Compound; System; Functional; Remark; Result
gaseous Ta(SiCl3)Cl4; name: tetrachloro(trichlorosilyl)tantalum; binary-encounter-Bethe (BEB) theory on G0W0 levels//ωB97X-D3(BJ); not checked against measurements; "total electron-impact ionization cross section Q_ion(10 eV) 0.0373 Å²; total electron-impact ionization cross section Q_ion(12 eV) 0.462 Å²; total electron-impact ionization cross section Q_ion(15 eV) 4.08 Å²; total electron-impact ionization cross section Q_ion(20 eV) 12.0 Å²; total electron-impact ionization cross section Q_ion(30 eV) 22.1 Å²; total electron-impact ionization cross section Q_ion(50 eV) 29.7 Å²"
gaseous Fe(chd)(CO)2; name: dicarbonyl(1,3-cyclohexadiene)iron; binary-encounter-Bethe (BEB) theory on Hartree-Fock orbitals with an ωB97M-V threshold; "not checked against measurements; its ionization threshold is unsure; a ground state's spin is unsure"; "total electron-impact ionization cross section Q_ion(10 eV) 0.957 Å²; total electron-impact ionization cross section Q_ion(12 eV) 1.88 Å²; total electron-impact ionization cross section Q_ion(15 eV) 3.61 Å²; total electron-impact ionization cross section Q_ion(20 eV) 7.30 Å²"
gaseous Sc(OH)(OiPr)2; name: hydroxodiisopropoxoscandium; binary-encounter-Bethe (BEB) theory on Hartree-Fock orbitals with an ωB97M-V threshold; not checked against measurements; "total electron-impact ionization cross section Q_ion(10 eV) 0.0584 Å²; total electron-impact ionization cross section Q_ion(12 eV) 0.426 Å²; total electron-impact ionization cross section Q_ion(15 eV) 2.13 Å²; total electron-impact ionization cross section Q_ion(20 eV) 7.05 Å²; total electron-impact ionization cross section Q_ion(30 eV) 14.7 Å²; total electron-impact ionization cross section Q_ion(50 eV) 21.6 Å²"
gaseous InS; name: indium monosulfide; binary-encounter-Bethe (BEB) theory on G0W0 levels//ωB97X-D3(BJ); not checked against measurements; "total electron-impact ionization cross section Q_ion(10 eV) 0.585 Å²; total electron-impact ionization cross section Q_ion(12 eV) 1.76 Å²; total electron-impact ionization cross section Q_ion(15 eV) 3.47 Å²; total electron-impact ionization cross section Q_ion(20 eV) 5.48 Å²; total electron-impact ionization cross section Q_ion(30 eV) 7.76 Å²; total electron-impact ionization cross section Q_ion(50 eV) 9.19 Å²"
gaseous SiMe(OEt); name: ethoxo(methyl)silicon; binary-encounter-Bethe (BEB) theory on G0W0 levels//ωB97X-D3(BJ); not checked against measurements; "total electron-impact ionization cross section Q_ion(10 eV) 0.375 Å²; total electron-impact ionization cross section Q_ion(12 eV) 0.913 Å²; total electron-impact ionization cross section Q_ion(15 eV) 2.33 Å²; total electron-impact ionization cross section Q_ion(20 eV) 5.57 Å²; total electron-impact ionization cross section Q_ion(30 eV) 10.2 Å²; total electron-impact ionization cross section Q_ion(50 eV) 13.7 Å²"
gaseous In(NH2)3; name: triamidoindium; binary-encounter-Bethe (BEB) theory on G0W0 levels//ωB97X-D3(BJ); not checked against measurements; "total electron-impact ionization cross section Q_ion(10 eV) 0.228 Å²; total electron-impact ionization cross section Q_ion(12 eV) 1.00 Å²; total electron-impact ionization cross section Q_ion(15 eV) 2.49 Å²; total electron-impact ionization cross section Q_ion(20 eV) 5.14 Å²; total electron-impact ionization cross section Q_ion(30 eV) 8.88 Å²; total electron-impact ionization cross section Q_ion(50 eV) 12.3 Å²"
gaseous Pd(CO)3; name: tricarbonylpalladium; binary-encounter-Bethe (BEB) theory on G0W0 levels//ωB97X-D3(BJ); not checked against measurements; "total electron-impact ionization cross section Q_ion(10 eV) 0.233 Å²; total electron-impact ionization cross section Q_ion(12 eV) 1.09 Å²; total electron-impact ionization cross section Q_ion(15 eV) 2.30 Å²; total electron-impact ionization cross section Q_ion(20 eV) 4.96 Å²; total electron-impact ionization cross section Q_ion(30 eV) 9.53 Å²; total electron-impact ionization cross section Q_ion(50 eV) 13.7 Å²"
gaseous guan; name: the neutral radical of the N,N'-diisopropyl-2-dimethylamidoguanidinato ligand; binary-encounter-Bethe (BEB) theory on G0W0 levels//ωB97X-D3(BJ); not checked against measurements; "total electron-impact ionization cross section Q_ion(10 eV) 0.326 Å²; total electron-impact ionization cross section Q_ion(12 eV) 1.25 Å²; total electron-impact ionization cross section Q_ion(15 eV) 4.20 Å²; total electron-impact ionization cross section Q_ion(20 eV) 11.3 Å²; total electron-impact ionization cross section Q_ion(30 eV) 21.8 Å²; total electron-impact ionization cross section Q_ion(50 eV) 30.6 Å²"